Computed values

## substitutional V at the Mo site in freestanding monolayer 2H-MoS2 under 2% biaxial tensile strain
rev-vdW-DF2 results
remark: a lower bound, as the guest's own compounds aren't counted; not checked against measurements
formation energy of the neutral defect under Mo-rich conditions, with μ_V referenced to bcc V: 0.19 eV
formation energy of the neutral defect under S-rich conditions, with μ_V referenced to bcc V: -2.45 eV

## O adatom defect in free-standing monolayer MoSe2 (2H phase)
rev-vdW-DF2 results
remark: the same atoms are lower as another defect; not checked against measurements
E^f[D^0] with O2(g) as the reservoir: 0.24 eV

## W-site Pd in free-standing 2H-WSe2 single layer
rev-vdW-DF2 results
remark: not checked against measurements
neutral defect formation energy E_f with respect to fcc palladium and bcc tungsten: 3.60 eV

## Y on W's site beside a vacancy of S in free-standing monolayer 2H-WS2
rev-vdW-DF2 results
remark: not checked against measurements
formation energy when neutral (from hcp Y, bcc W and α-S): 3.22 eV